Calculated properties

| Compound | Space group | Functional | Result |
|---|---|---|---|
| C13H13ClFNO6 | No. 4 | DFT (r2SCAN) | bandgap (r2SCAN, SOC not included) 2.95 eV |
| Ca5Pd6Sn6 | Im-3m | DFT (r2SCAN) | R at λ = 450 nm 38 %; R at λ = 550 nm 52 %; R at λ = 633 nm 54 %; R at λ = 650 nm 52 % |